Calculated properties

r2SCAN run on amorphous oxide with a metal composition of In:Ga:Zn = 3:2:1, Zn atom (bonded to 5 O; 2.94 Å from the defect) at an O vacancy (charge 0; the missing O was bonded to 2 In, 1 Ga and 1 Zn; nearest metals Ga at 1.5 Å, In at 2.1 Å, In at 2.6 Å, Zn at 2.9 Å and Zn at 3.0 Å) (remark: such values missed their lab check; a learned potential made the glass) finished: ⁶⁷Zn quadrupole coupling C_Q (eQV_zz/h) = 30.5 MHz, EFG asymmetry parameter η = 0.47
rev-vdW-DF2 run on Al(C2H5)Cl* → Al(C2H5)* + Cl* on the Al-terminated Ni2Al3(10-11) surface (remark: this method missed its lab check) finished: barrier height from the adsorbed reactant to the transition state = 0.03 eV